ordered Ga0.5Al0.5N [P3m1], biaxial ε∥ = +0.5%, (0001) plane
functional: SevenNet-l3i5 (machine-learned potential)
mean atomic volume: 11.2 Å3/atom

InGaP2 [Amm2]
functional: PET-OMAD-S+D3(BJ) (machine-learned potential)
enthalpy of formation: -0.24 eV/atom

2H-germanium, biaxial ε∥ = -1.6%, (10-10) plane
functional: PBE0
calculated minimum direct energy gap: 0.443 eV

ordered SnSe1.25S0.75 [Cm], under uniaxial strain of +4.5% in the [001] direction
functional: PBE+D3(BJ)
remark: doubtful
electron effective mass: 0.44 m_e